DFT results

We ran BEEF-vdW on rescaled rev-vdW-DF2 geometries on inward O transport at the C54-TiSi2(131) surface terminated by both Si and Ti (axes a < b < c, the most weakly bound atom of an adsorbed layer of 5.4 O atoms/nm² (4 per cell), with the others left on the surface, from its most stable site on the surface to that up to 2.15 Å deep) (remark: not checked against measurements; a lower route may have been missed; the saddle leads to a state with another adatom moved) and found that its overall barrier (without zero-point energy) is 1.89 eV.